Simulation summary

A 2D slab of SnSSe (biaxial in-plane strain ε = +0.8%) was studied in r²SCAN+rVV10 (remark: doubtful), where its ionisation energy equals 6.69 eV.
A sheet of Ga2TeSe was studied in HSE06@PBE (remark: doubtful), where its ionisation energy equals 5.51 eV.
Within GGA-PBE, a sheet of CuAlI4 (+1% biaxial strain in its plane) is found to have an ionisation energy of 4.82 eV.
Within WC, a 2D slab of As<sub>2</sub>Se<sub>3</sub> (uniaxial strain of -1.2% parallel to the shortest primitive vector) is found to have an ionisation energy of 5.06 eV.